| Crystal | Functional | Remark | BDE at 298 K [kJ mol⁻¹] |
|---|---|---|---|
| gas-phase reaction FeF3 → FeF2 + F | ωB97M(2)//PBE0-D3(BJ) | - | 328.7 |
| gas-phase reaction TiCl3(NHMe) → TiCl3 + NHMe | CCSD(T)//PBE0-D3(BJ) | not checked against measurements | 328.8 |